Simulation summary

Q: What does MACE-MPA-0 (machine-learned potential) give for ordered Cs0.25Rb0.25K0.5CdAs (No. 12) ([001] axis strained uniaxially by +2.4%)?
A: The volume is 33 Å³/atom.

Q: What does DFT-r2SCAN give for Sc4As3Se (No. 65)?
A: The density of states within about 0.2 eV of the Fermi level is 0.242 states/eV per atom.

Task: estimate the MACE-MPA-0 (machine-learned potential) result for ordered Sc0.5In0.25Al0.25N (No. 6) (+2% strain along [010], no Poisson relaxation).
Answer: energy relative to the unstrained cell 3.468 meV/atom and uniaxial stress, positive in tension 4.026 GPa

Task: estimate the MS-PBEl result for CoNiCuAl3 intermetallic (No. 156) (biaxial ε∥ = +0.8%, (11-20) plane).
Answer: density of states within about 0.2 eV of the Fermi level 0.409 states/eV per atom

Task: estimate the HSE03 result for the calcium palladium gallium germanide CaPdGa2Ge (No. 107).
Answer: bulk modulus 79 GPa

Task: estimate the SevenNet-0 (machine-learned potential) result for ordered Mo1.5W0.5N (No. 25).
Answer: highest zone-centre vibration of the computed cell 518.9 cm⁻¹ and energy of mixing from Mo2N and W2N in the Pmmn structure 14.71 meV/atom

Task: estimate the DFT-PBEsol result for the yttrium rhodium telluride YRhTe (No. 216) (biaxial ε∥ = -1.6%, (111) plane).
Answer: computed smallest direct gap 0.380 eV

Q: What does DFT-r2SCAN give for the manganese nitride Mn2N (No. 194) (P = 6 GPa)?
A: The density of states within about 0.2 eV of the Fermi level is 0.803 states/eV per atom.

Q: What does PBEsol on HSE06 bands + SOC give for ordered YSc0.5Ga0.5N2 (No. 160)?
A: The electron mobility at 300 K (mean over directions) is 300.1 cm²/(V s), the electron mobility at 300 K (in the basal plane) is 305.6 cm²/(V s), the electron mobility at 300 K (along c) is 289.0 cm²/(V s), the hole mobility at 300 K (mean over directions) is 139.5 cm²/(V s), the hole mobility at 300 K (in the basal plane) is 71.58 cm²/(V s) and the hole mobility at 300 K (along c) is 275.3 cm²/(V s).

Q: What does DFT-HSE06 give for Er2CuAu intermetallic (No. 225)?
A: The computed band gap is 0.0 eV.

Q: What does DFT-r2SCAN give for TaRhCo intermetallic (No. 194) (remark: without LO-TO splitting)?
A: The top optical phonon is 261 cm-1.

Task: estimate the DFT-r2SCAN result for TiRuCu intermetallic (No. 107).
Answer: energy of formation -0.3 eV/atom

Task: estimate the SevenNet-0 (machine-learned potential) result for the titanium gold indium carbide Ti4AuInC2 (No. 187).
Answer: lowest optical phonon at the zone centre (negative if imaginary) 53.67 cm⁻¹

Task: estimate the MS-PBEl result for Ti2CoAl3 intermetallic (No. 166) (P = 2 GPa).
Answer: volume 15 Å³/atom

Q: What does PET-MAD-S 1.6+D3(BJ) (machine-learned potential) give for YFI2 (P63/mmc)?
A: The volume is 28 Å³/atom.

Task: estimate the mBEEF result for the tungsten vanadium carbide W3VC4 (No. 187) (remark: doubtful: it includes the strain energy of another functional's geometry).
Answer: energy of formation -0.1 eV/atom